Within r2SCAN0, rock-salt barium sulphide (space group Fm-3m) (remark: of the electrons alone, at long wavelengths) is found to have a refractive index (RI) of 2.02 and a birefringence of 0.000. Experiment gives it a refractive index of 2.16 (at 590 nm).